DFT results

[r²SCAN with spin–orbit coupling] BiF₅Sr [C2/c], hole transport: 300 K Seebeck coefficient when doped to 1e+18 carriers per cubic centimeter = 635 μV K⁻¹, 300 K Seebeck coefficient when doped to 1e+19 carriers per cubic centimeter = 437 μV K⁻¹, 300 K Seebeck coefficient when doped to 1e+20 carriers per cubic centimeter = 239 μV K⁻¹, 300 K Seebeck coefficient when doped to 1e+21 carriers per cubic centimeter = 59 μV K⁻¹
[r²SCAN] LaNaO₄Ti [P4/nmm]: average phonon frequency of the Na atoms = 145 cm^-1, average phonon frequency of the La atoms = 139 cm^-1, average phonon frequency of the Ti atoms = 360 cm^-1, average phonon frequency of the O atoms = 382 cm^-1
[r²SCAN] Ga₂MoO₆ [P4₂/mnm]: dNN(Mo–O) = 1.91 Å, dNN(Ga–O) = 1.95 Å
[r²SCAN+rVV10] C4H8ClLiO2 [P212121]: lattice vibrational free energy at 50 K = 216 meV per atom, lattice vibrational free energy at 100 K = 215 meV per atom, lattice vibrational free energy at 200 K = 209 meV per atom, lattice vibrational free energy at 298 K = 199 meV per atom, lattice vibrational free energy at 600 K = 152 meV per atom, lattice vibrational free energy at 1000 K = 53 meV per atom
[r²SCAN] defect chalcopyrite Ga₂HgS₄: main Raman peak position = 216 cm^-1, area percentage of the strongest Raman peak = 49, scattering efficiency of the strongest Raman-active phonon = 1700 ×10⁻⁹ per cm per sr, Raman efficiency summed over all modes = 3400 ×10⁻⁹ per cm per sr, average electronic dielectric constant = 6.06
[r²SCAN+rVV10] Au₂BaSe₄V [I222]: lattice vibrational free energy at 50 K = 21 meV per atom, lattice vibrational free energy at 100 K = 12 meV per atom, lattice vibrational free energy at 200 K = -19 meV per atom, lattice vibrational free energy at 298 K = -62 meV per atom, lattice vibrational free energy at 600 K = -236 meV per atom, lattice vibrational free energy at 1000 K = -526 meV per atom
[r²SCAN with spin–orbit coupling] GaH₄K [Pnma], hole transport: 300 K Seebeck coefficient when doped to 1e+18 carriers per cubic centimeter = 678 μV K⁻¹, 300 K Seebeck coefficient when doped to 1e+19 carriers per cubic centimeter = 480 μV K⁻¹, 300 K Seebeck coefficient when doped to 1e+20 carriers per cubic centimeter = 286 μV K⁻¹, 300 K Seebeck coefficient when doped to 1e+21 carriers per cubic centimeter = 119 μV K⁻¹
[r²SCAN] Sr3DyRhO6 [R-3c], at 300 K: frequency at 50% cumulative lattice thermal conductivity for 100 nm grains = 81 cm^-1, frequency at 90% cumulative lattice thermal conductivity for 100 nm grains = 197 cm^-1